First-principles data

formula & space group & case & theory & result \\
\hline
Nb$_3$CN$_2$ & P-3m1 & -2.4% biaxial strain in the (0001) plane & PET-MAD-S 1.6 (machine-learned potential) & energy relative to the unstrained structure 9.918 meV per atom; mean in-plane stress (negative in compression) -5.996 GPa \\
MgZn$_2$O$_3$ & C2/m & -1.5% biaxial strain in the (001) plane & PBEsol & energy relative to the unstrained structure 5.024 meV per atom; mean in-plane stress (negative in compression) -5.418 GPa \\
Nb$_3$VC$_2$ & P3m1 & +1.2% shear strain between [0001] and [11-20] & PBE & energy relative to the unstrained structure -0.202 meV per atom; shear stress σ$_s$ 0.042 GPa \\
BaSrZr$_2$O$_6$ & P4/mmm & +2% biaxial strain in the (001) plane & rigid-ion Morse (force field) & energy relative to the unstrained structure 14.54 meV per atom; mean in-plane stress (negative in compression) 7.573 GPa \\
HgZnSSe & P3m1 & -0.5% biaxial strain in the (11-20) plane & vdW-DF-C09 & energy relative to the unstrained structure 0.295 meV per atom; mean in-plane stress (negative in compression) -0.379 GPa \\
ScInN$_2$ & P4/mmm & -3% uniaxial strain along [110] & PBEsol & energy relative to the unstrained structure 10.27 meV per atom; uniaxial stress (tension positive) -9.555 GPa \\
BaFe$_2$TiO$_6$ & R3 & -1% uniaxial strain along [0001] & PET-OMat-S (machine-learned potential) & energy relative to the unstrained structure 0.742 meV per atom; uniaxial stress (tension positive) -1.934 GPa \\
GeSi$_3$ & P-4m2 & -4.5% biaxial strain in the (001) plane & GFN1-xTB (tight binding) & energy relative to the unstrained structure 39.19 meV per atom; mean in-plane stress (negative in compression) -6.524 GPa \\